DFT results

[LDA] Re3Se2Te4 in P-6m2, hexagonal: mean density of states in a window of roughly ±0.2 eV centred on E_F = 1.079 states/eV per atom, largest atomic spin magnetic moment = 0.001 Bohr magnetons
[r2SCAN+D3(BJ)] HfTe6TiV in P3m1, trigonal, +1.6% equibiaxial strain in (0001), other strain components zero (remark: doubtful: the cells may be in different spin or electronic states, so their differences needn't come from the stated change): mean density of states in a window of roughly ±0.2 eV centred on E_F = 0.492 states/eV per atom, spin polarization near the Fermi level = 43.64 %, largest atomic spin magnetic moment = 1.728 Bohr magnetons
[r2SCAN] Cr2Co3Ir3 in Fmmm (remark: doubtful): mean density of states in a window of roughly ±0.2 eV centred on E_F = 0.752 states/eV per atom, spin polarization near the Fermi level = -48.37 %, largest atomic spin magnetic moment = 2.691 Bohr magnetons
[PBEsol] ordered Pd4Te0.5Se0.5 in C2, monoclinic, (001) biaxial strain, ε = +1%: mean density of states in a window of roughly ±0.2 eV centred on E_F = 0.688 states/eV per atom, energy difference ΔE with respect to the unstrained lattice = 1.028 meV per atom, mean in-plane normal stress in the tension-positive convention = 1.050 GPa
[PBEsol] Al6In2N in Fm-3m (remark: doubtful): mean density of states in a window of roughly ±0.2 eV centred on E_F = 0.289 states/eV per atom
[PBEsol] CoNiCu in P3m1, at 8 GPa: mean density of states in a window of roughly ±0.2 eV centred on E_F = 1.013 states/eV per atom, average Fermi velocity = 3.096 10⁵ m/s, spin polarization near the Fermi level = -65.84 %, largest atomic spin magnetic moment = 1.522 Bohr magnetons, magnetocrystalline anisotropy energy (positive for an easy axis) = 0.033 meV per atom, MAE density (easy axis if positive) = 0.507 MJ/m³
[LDA] CrCu2NZn in P4/mmm, tetragonal, (001) biaxial strain, ε = -3%: mean density of states in a window of roughly ±0.2 eV centred on E_F = 0.512 states/eV per atom, spin polarization near the Fermi level = 29.02 %, largest atomic spin magnetic moment = 0.864 Bohr magnetons, magnetocrystalline anisotropy energy (positive for an easy axis) = -0.007 meV per atom, MAE density (easy axis if positive) = -0.108 MJ/m³, μ_orb of the most magnetic element = -0.003 Bohr magnetons
[MN15-L] CoNiSi2Ti2 in R3m, rhombohedral: mean density of states in a window of roughly ±0.2 eV centred on E_F = 0.619 states/eV per atom
[LDA] CGeSi in P-3m1, trigonal, -3.6% equibiaxial strain in (0001), other strain components zero: mean density of states in a window of roughly ±0.2 eV centred on E_F = 0.168 states/eV per atom
[r2SCAN] Hf5Te4 in I4/m, tetragonal, (001) biaxial strain, ε = +1%: mean density of states in a window of roughly ±0.2 eV centred on E_F = 0.509 states/eV per atom, energy difference ΔE with respect to the unstrained lattice = 1.514 meV per atom, mean in-plane normal stress in the tension-positive convention = 0.882 GPa
[GAM] ordered Ta0.2Nb0.8Mo in P4/mmm, tetragonal (remark: doubtful): mean density of states in a window of roughly ±0.2 eV centred on E_F = 0.787 states/eV per atom
[PBEsol] HgCu7 in Fm-3m: mean density of states in a window of roughly ±0.2 eV centred on E_F = 0.309 states/eV per atom, polycrystalline shear modulus in the Voigt-Reuss-Hill approximation = 38.79 GPa, isotropic Young's modulus in the Voigt–Reuss–Hill (VRH) scheme = 107.3 GPa, c11 = 176.4 GPa, c12 = 140.3 GPa, c44 = 64.34 GPa
[MS-B86bl] Hf3Nb in Cmcm, orthorhombic (remark: doubtful): mean density of states in a window of roughly ±0.2 eV centred on E_F = 0.990 states/eV per atom
[r2SCAN] Pd2Ta5 in I4/mmm, tetragonal, under uniaxial strain of +3.6% in the [100] direction, other dimensions fixed: mean density of states in a window of roughly ±0.2 eV centred on E_F = 0.856 states/eV per atom, axial stress under uniaxial loading (tensile positive) = 9.147 GPa
[mBEEF] eta-AuSn4 in Ccce, orthorhombic, +2% uniaxial deformation along [010]: mean density of states in a window of roughly ±0.2 eV centred on E_F = 0.425 states/eV per atom
[PBEsol] CoIr2Sc in P4/mmm, tetragonal: mean density of states in a window of roughly ±0.2 eV centred on E_F = 1.158 states/eV per atom, average Fermi velocity = 3.343 10⁵ m/s, spin polarization near the Fermi level = -18.82 %, largest atomic spin magnetic moment = 0.552 Bohr magnetons
[MS1] Ac2NaOsSe6 in Fm-3m, cubic: mean density of states in a window of roughly ±0.2 eV centred on E_F = 0.919 states/eV per atom
[optB88-vdW] HfO in P-62m, hexagonal: mean density of states in a window of roughly ±0.2 eV centred on E_F = 0.031 states/eV per atom
[r2SCAN] N3Ti2Zr in I4/mmm, tetragonal: mean density of states in a window of roughly ±0.2 eV centred on E_F = 0.380 states/eV per atom
[r2SCAN] RuWO5 in Amm2, +1.5% biaxial strain in the (100) plane: mean density of states in a window of roughly ±0.2 eV centred on E_F = 0.227 states/eV per atom, mean in-plane normal stress in the tension-positive convention = 7.102 GPa
[r2SCAN] bcc Ag: mean density of states in a window of roughly ±0.2 eV centred on E_F = 0.271 states/eV per atom, average Fermi velocity = 14.41 10⁵ m/s
[optB88-vdW] ScTa5 in P-62m, hexagonal, under 1 GPa: mean density of states in a window of roughly ±0.2 eV centred on E_F = 1.313 states/eV per atom, enthalpy difference with respect to the Cm structure = 61.82 meV per atom
[vdW-DF] Ge4NiTi in F222, orthorhombic: mean density of states in a window of roughly ±0.2 eV centred on E_F = 0.548 states/eV per atom
[PBEsol] GeMn3 in Pm-3m, cubic, ferromagnetic alignment: mean density of states in a window of roughly ±0.2 eV centred on E_F = 1.130 states/eV per atom, average Fermi velocity = 1.836 10⁵ m/s, spin polarization near the Fermi level = 61.46 %, largest atomic spin magnetic moment = 1.693 Bohr magnetons [experiment: GeMn3 (hexagonal, P63/mmc): ordered moment 2 μB (for Mn, neutron diffraction)]